DFT results

compound, space group, functional, result
RuTiHf, Imma, r2SCAN, mean Bader charge on hafnium atoms 1.19 e; mean Bader charge on titanium atoms 0.79 e; mean Bader charge on ruthenium atoms -1.98 e
IrScLi2O6, P21/c, r2SCAN, mean Bader charge on lithium atoms 0.91 e; mean Bader charge on scandium atoms 2.11 e; mean Bader charge on iridium atoms 2.47 e; mean Bader charge on oxygen atoms -1.07 e
Pd4CuAu, P4/mmm, r2SCAN, mean Bader charge on palladium atoms -0.05 e; mean Bader charge on copper atoms 0.27 e; mean Bader charge on gold atoms -0.07 e
Nb4Li2O11, C2/m, r2SCAN+rVV10, mean Bader charge on lithium atoms 0.93 e; mean Bader charge on niobium atoms 2.79 e; mean Bader charge on oxygen atoms -1.18 e
PrPt2B2C, I4/mmm, r2SCAN, mean Bader charge on praseodymium atoms 1.80 e; mean Bader charge on platinum atoms -0.63 e; mean Bader charge on boron atoms 0.96 e; mean Bader charge on carbon atoms -2.47 e
HoNd2Cs3Te6, C2/m, r2SCAN+rVV10, mean Bader charge on cesium atoms 0.76 e; mean Bader charge on neodymium atoms 1.79 e; mean Bader charge on holmium atoms 1.81 e; mean Bader charge on tellurium atoms -1.28 e
AlCr2C, R-3m, r2SCAN, mean Bader charge on chromium atoms 0.75 e; mean Bader charge on aluminum atoms 0.08 e; mean Bader charge on carbon atoms -1.57 e
CrTiGeC, P-3m1, r2SCAN, mean Bader charge on titanium atoms 1.53 e; mean Bader charge on chromium atoms 1.12 e; mean Bader charge on germanium atoms -0.84 e; mean Bader charge on carbon atoms -1.81 e
Zn4Pd5Ca2, Fmmm, r2SCAN, mean Bader charge on calcium atoms 1.46 e; mean Bader charge on palladium atoms -0.72 e; mean Bader charge on zinc atoms 0.17 e
Pt3ZrLa2Si4, P-4m2, r2SCAN, mean Bader charge on lanthanum atoms 1.59 e; mean Bader charge on zirconium atoms 1.47 e; mean Bader charge on platinum atoms -1.79 e; mean Bader charge on silicon atoms 0.18 e
MoHf2C3, P-3m1, r2SCAN, mean Bader charge on hafnium atoms 2.06 e; mean Bader charge on molybdenum atoms 1.48 e; mean Bader charge on carbon atoms -1.87 e
Sn2Ir3Zr2, R3m, r2SCAN, mean Bader charge on zirconium atoms 1.75 e; mean Bader charge on iridium atoms -1.48 e; mean Bader charge on tin atoms 0.46 e
LiUBrF4, C2/m, r2SCAN+U, mean Bader charge on lithium atoms 0.92 e; mean Bader charge on uranium atoms 2.78 e; mean Bader charge on bromine atoms -0.62 e; mean Bader charge on fluorine atoms -0.77 e
Sn4Ag3, C2/m, r2SCAN, mean Bader charge on silver atoms -0.34 e; mean Bader charge on tin atoms 0.26 e
KSb4O6I, P6/mmm, r2SCAN, mean Bader charge on potassium atoms 0.92 e; mean Bader charge on antimony atoms 1.83 e; mean Bader charge on oxygen atoms -1.26 e; mean Bader charge on iodine atoms -0.69 e
CuIrRhMg3Y3, P-6, r2SCAN, mean Bader charge on yttrium atoms 1.57 e; mean Bader charge on magnesium atoms 1.36 e; mean Bader charge on rhodium atoms -2.76 e; mean Bader charge on iridium atoms -3.08 e; mean Bader charge on copper atoms -2.95 e